Compound  Space group  measured  Method  Remark  Result
NaOH  Cmc2₁, #36  NaOH (Cmcm): density 2.03 g/cm³  PBEsol  -  mass per unit volume 2.34 g cm⁻³
Zr₂N₂Se  P3̄m1, #164  -  HSE06+D3  -  static εr 21.7
trigonal K₂GeF₆  -  -  HSE06  -  calculated minimum vertical gap between the valence and conduction bands 8.85 eV
Li₃AlAs₂  Ibam, #72  -  r²SCAN+rVV10  without LO-TO splitting  highest phonon wavenumber at q = 0 (without LO–TO splitting) 484 cm⁻¹